Simulation summary

MACE-MPA-0 (machine-learned potential) run on orthorhombic Hf4Zr3Mn [Pmm2] finished: enthalpy of formation = 0.06 eV atom⁻¹
PBE run on CsH2SbO4 [P21], -0.75% biaxial strain in the (001) plane (remark: doubtful) finished: orientationally averaged effective hole mass (harmonic average) = 8.957 m0